Calculated properties

Formula & Symmetry & System & Functional & Remark & Result \\
\hline
trigonal Ba$_2$Sr$_2$Pt$_2$AuZn & No. 156 & m/n superlattice, m = 4, n = 4 & GGA-PBEsol & doubtful: differences from other cells or methods may come from unequal k-meshes, smearings or other settings & DOS near E$_F$ (about ±0.4 eV) 0.699 states/eV per atom \\
MoWFe6 & Amm2 & 1 + 1 superlattice & GGA-PBEsol & - & ΔE$_f$ 0.06 eV per atom \\
Rb2AgCuTe2 & P-6m2 & - & PET-MAD-S 1.6 (machine-learned potential) & - & atomic volume 32.8 Å^3/atom \\
orthorhombic Cu$_5$Pt$_5$InPb & No. 25 & m/n superlattice, m = 2, n = 2 & r²SCAN & - & mean interatomic distance between copper and its 12 nearest neighbouring atoms 2.718 Å \\
tetragonal CrRu$_2$ZnGa & No. 123 & m/n superlattice, m = 1, n = 1 & MACE-MPA-0 (machine-learned potential) & - & Voigt–Reuss–Hill shear modulus 74.62 GPa; Hill-averaged Young's modulus 197.1 GPa; Voigt-Reuss-Hill Poisson ratio ν$_{VRH}$ 0.321; v$_L$ (polycrystal) 5.472 km/s; transverse sound velocity v$_t$ of the polycrystalline aggregate 2.812 km/s; Θ$_D$ (elastic) 391.9 K \\
Cu2AlGaO4 & P-3m1 & 1 + 1 superlattice & MACE-MPA-0 (machine-learned potential) & - & Voigt–Reuss–Hill shear modulus 64.24 GPa; Hill-averaged Young's modulus 168.8 GPa; Γ-point frequency of the computational cell's topmost phonon branch 723.6 cm-1; Voigt-Reuss-Hill Poisson ratio ν$_{VRH}$ 0.314; v$_L$ (polycrystal) 6.562 km/s; transverse sound velocity v$_t$ of the polycrystalline aggregate 3.418 km/s \\
monoclinic Ag$_2$ScAlO$_4$ & No. 10 & m/n superlattice, m = 3, n = 3 & r²SCAN & - & electron effective mass m* 0.54 m0 \\
tetragonal Zr$_8$NiPtAlGa & No. 75 & m/n superlattice, m = 2, n = 2 & HSE & - & calculated VBM–CBM gap 0.00 eV \\